First-principles data

Co-Zn-Ga compound Co2Zn2Ga [P4/mbm, no. 127] by AM05 => electronic DOS in a window of about ±0.2 eV centered on the Fermi energy 0.430 states/eV per atom
Ge9C [R3m, no. 160] by DFT-LDA => electronic DOS in a window of about ±0.2 eV centered on the Fermi energy 0.068 states/eV per atom
hafnium tantalum nickel silicide (HfTaNiSi2) [C2/m, no. 12], (0 1 0) surface, t_film = 3.8 Å by r²SCAN => electronic DOS in a window of about ±0.2 eV centered on the Fermi energy 0.443 states/eV per atom
zirconium gold carbide (Zr2AuC) [Cmcm, no. 63], (0 0 1) surface, t_film = 7.0 Å by HSE => electronic DOS in a window of about ±0.2 eV centered on the Fermi energy 0.713 states/eV per atom
V-Ir-Al compound V2Ir3Al [P4/mmm, no. 123] by r²SCAN+SOC => electronic DOS in a window of about ±0.2 eV centered on the Fermi energy 0.764 states/eV per atom
mercury bismuth arsenide (HgBiAs) [P3m1, no. 156] by r²SCAN => electronic DOS in a window of about ±0.2 eV centered on the Fermi energy 0.215 states/eV per atom, average Fermi velocity 7.041 10⁵ m/s
barium lanthanum telluride (BaLaTe2) [R-3m, no. 166], (11-20) surface, t_film = 11.6 Å by rMS-RPBEl (remark: doubtful) => electronic DOS in a window of about ±0.2 eV centered on the Fermi energy 0.525 states/eV per atom
Ta-W compound Ta5W [Cmmm, no. 65], (0 1 0) surface, t_film = 13.9 Å by BEEF-vdW => electronic DOS in a window of about ±0.2 eV centered on the Fermi energy 1.243 states/eV per atom
LaIrAs2 [R-3m], (11-20) surface, 10.2 Å film by GGA-PBEsol => electronic DOS in a window of about ±0.2 eV centered on the Fermi energy 0.505 states/eV per atom
CoPtPdNi [I-4m2], (100) surface, 7.5 Å film by BLYP => electronic DOS in a window of about ±0.2 eV centered on the Fermi energy 1.470 states/eV per atom, DOS spin polarization near EF -65.69 %, largest on-site spin moment 2.002 μB
ScHCl [R-3m, no. 166] by N12 => electronic DOS in a window of about ±0.2 eV centered on the Fermi energy 0.223 states/eV per atom
Y-Cu compound Y3Cu [P4/mmm, no. 123], (1 1 0) surface, t_film = 7.3 Å by r²SCAN+SOC => electronic DOS in a window of about ±0.2 eV centered on the Fermi energy 1.633 states/eV per atom
Rh-Pt-Zn compound RhPt2Zn [R-3m, no. 166], (10-10) surface, t_film = 7.9 Å by HISS => electronic DOS in a window of about ±0.2 eV centered on the Fermi energy 0.334 states/eV per atom, largest on-site spin moment 1.633 μB
tantalum molybdenum chromium nitride (Ta2MoCrN4) [P-6m2, no. 187] by HSE => electronic DOS in a window of about ±0.2 eV centered on the Fermi energy 0.348 states/eV per atom
Fe7Ir [I4/mmm], (100) surface, 6.0 Å film by GGA-PBEsol => electronic DOS in a window of about ±0.2 eV centered on the Fermi energy 1.165 states/eV per atom, largest on-site spin moment 2.741 μB
Mg-Mn-Au compound MgMnAu2 [P4/mmm, no. 123], (1 1 0) surface, t_film = 9.1 Å by mBEEF => electronic DOS in a window of about ±0.2 eV centered on the Fermi energy 0.413 states/eV per atom, DOS spin polarization near EF -11.56 %, largest on-site spin moment 4.328 μB